Calculated properties

r2SCAN gives Mo solute in HfC (Fm-3m) (chemical potentials bounded by the elemental phases or spontaneous vacancy formation, competing compounds not considered) (remark: this method missed its lab check; this route is in doubt) an equilibrium Ea for Hf-vacancy-assisted diffusion from the ground-state site, Hf-rich of 13.25 eV and an equilibrium activation energy for diffusion by the Hf vacancy mechanism, relative to its most stable site (C-rich limit) of 11.81 eV.